Computed values

We ran rev-vdW-DF2 on SnSSe (P63mc) and found that its hole mass (harmonic mean over directions) is 0.817 m_e.

When Re substituting for Cr in C15 NbCr2 (Fd-3m) (1 in 16) is calculated with PBEsol, the density of states within about 0.4 eV of the Fermi level is 1.156 states/eV per atom.

When a (010)-oriented film of FePd5 (film thickness ~11 Å) is calculated with BEEF-vdW, the work function is 5.11 eV.

We ran PBEsol on a neutral Cu antisite on the Ni site in YNiCuSi2 (No. 119) (25-site supercell, all Δμ = 0 relative to the elemental phases) and found that its formation energy is 0.56 eV.

We ran HSEsol on a 2D sheet of InSiS3 and found that its ionization potential is 6.94 eV.

When Ti2Se3 (No. 11) is calculated with AM05 (remark: doubtful: the average over energy may be far from the value at the Fermi level itself, and can even change the other way), the density of states within about 0.4 eV of the Fermi level is 0.714 states/eV per atom.

When the (100) facet of PdCuGa (No. 107) (slab thickness = 7.7 Å) is calculated with r²SCAN, the mean distance to the nearest neighbour is 2.511 Å, the distance between the film's outermost nuclei is 6.183 Å and the shortest distance between two atoms is 2.426 Å.

We ran PBEsol on the (110) facet of SrCa2Au3 (No. 123) (slab thickness = 10.3 Å) and found that its work function is 2.72 eV.